crystal & case & functional & remark & result \\
\hline
zinc monoxide & zinc–oxygen divacancy (VZn–VO), charge +2, spin 1, about Cs symmetry, nucleus: Zn with 4 O at 1.93 to 2.00 Å, 2.0 Å from the atom with the most spin, mean of 2 alike & HSE06 & - & quadrupole coupling eQVzz/h of ⁶⁷Zn 15.5 MHz; field-gradient asymmetry η 0.42; net spin on the atom (in its Voronoi cell) 0.006 electrons; net s spin on the atom (in its PAW sphere) -0.005 electrons; net p spin on the atom (in its PAW sphere) -0.006 electrons; net d spin on the atom (in its PAW sphere) 0.017 electrons \\
β-Si$_{3}$N$_{4}$(0001) with 6.0 NH$_{2}$/nm² and 6.0 NH/nm² & band of the N-H stretch of weakly hydrogen-bonded NH bonded to two Si (one mode per cell) at the reacting site before the step N-H* + SiMe2(NMe2)2 → N-SiMe2(NMe2)* + HNMe2, 1.5 nm² cell & PBEsol & not checked against measurements & infrared intensity (per cell, field normal to the surface) 18 km/mol \\
α-quartz silicon(IV) oxide & vacancy–F defect pair (VSi–FO), charge 0, C1 symmetry, atom: the defect's F, with 1 Si as neighbours & r2SCAN & - & on-site force constant (stiffest axis, with all other atoms held) 39.0 eV/Å²; on-site force constant (middle axis, with all other atoms held) 3.87 eV/Å²; on-site force constant (softest axis, with all other atoms held) 3.09 eV/Å² \\
the gas-phase dissociation AlF → Al + F & - & ωB97M-V//ωB97X-D3(BJ) & not checked against measurements & bond dissociation energy at 0 K 7.01 eV \\
fcc Cu(001) / Al-terminated CsCl-type NiAl(001) junction & listed from the bottom up, matched at 5:4 surface cells, strained by up to 0.7%, each crystal's close-packed rows turned from the last one's by 27° & r2SCAN & this method missed its lab check; an idealized interface & work of adhesion (between the lower Cu and the upper NiAl) 2.87 J/m² \\
EI fragmentation (CF$_{3}$)$_{2}$CHOH + e⁻ → [OH]⁺ + CF$_{3}$CHCF$_{3}$ + 2e⁻ (gas phase) & parent molecule: hexafluoroisopropanol & ωB97M-V//ωB97X-D3(BJ) & - & thermochemical threshold energy at 0 K 17.05 eV \\
reactant complex of the gas-phase reaction Al(CH3CH(CH3)O)(CH3)2 + Si(NH2)(OSiH3)3 → Al(CH3)2(NH2) + Si(OSiH3)3(OCH(CH3)2) & singlet; second reactant: a molecular model of an amino group on oxide; surface modeled: silicon oxynitride & ωB97X-D3(BJ) & - & Si-O distance (bond that the reaction forms) 3.04 Å; Si-O Mayer bond order (bond that the reaction forms) 0.00 \\
gaseous CoBr2 & name: cobalt dibromide & B2GP-PLYP-D3(BJ)//ωB97X-D3(BJ) & not checked against measurements & vertical ionization energy 10.08 eV; vertical electron affinity 2.86 eV; adiabatic electron affinity 2.91 eV; anion vertical detachment energy 2.99 eV \\